Computed values

Q: What does r2SCAN+rVV10 shifted to the HSE06 gap give for CdIn2SiAs4 (I-42m)?
A: The long-wavelength refractive index is 3.33, the electronic contribution to the dielectric constant is 11.1, the index of refraction at 589 nm is 3.99, the long-wavelength birefringence is 0.001, the birefringence Δn at 589 nm is 0.092 and the optical absorption edge at 1 μm⁻¹ (direct transitions only) is 1.09 eV.

Q: What does r2SCAN shifted to the HSE06 gap give for BaZrGeO<sub>5</sub> (C2/c)?
A: The long-wavelength refractive index is 1.86, the electronic contribution to the dielectric constant is 3.47, the index of refraction at 589 nm is 1.89, the long-wavelength birefringence is 0.072, the birefringence Δn at 589 nm is 0.079 and the Abbe number (ν<sub>d</sub>) is 43.

Q: What does r2SCAN+rVV10 shifted to the HSE06 gap give for C<sub>14</sub>H<sub>13</sub>N<sub>3</sub>O<sub>4</sub>S<sub>2</sub> (P-1)?
A: The long-wavelength refractive index is 1.89, the electronic contribution to the dielectric constant is 3.58, the index of refraction at 589 nm is 2.02, the long-wavelength birefringence is 0.570, the birefringence Δn at 589 nm is 0.802 and the optical absorption edge at 1 μm⁻¹ (direct transitions only) is 2.94 eV.

Task: estimate the r2SCAN+rVV10 shifted to the HSE06 gap result for Cs<sub>4</sub>LaPm<sub>3</sub>Se<sub>8</sub> (R-3m).
Answer: long-wavelength refractive index 2.28, electronic contribution to the dielectric constant 5.19, index of refraction at 589 nm 2.44, long-wavelength birefringence 0.089, birefringence Δn at 589 nm 0.126 and optical absorption edge at 1 μm⁻¹ (direct transitions only) 3.06 eV